Computed values

We ran VASP (PBEsol) on a crystal of GaP strained to +0.5% and doped with 1×10¹³ magnesium atoms per cubic centimeter and found that its dopant ionisation energy is 43.7 meV, its ⟨r²⟩^(1/2) is 2.57 nm and its freeze-out temp. is 50.3 K.
We ran effective-mass theory with HSE06 parameters and dopant level on +0.3%-strained Si:Ga with a doping concentration of 1×10¹⁷ cm⁻³ and found that its dopant ionisation energy is 46.5 meV and its ⟨r²⟩^(1/2) is 2.39 nm.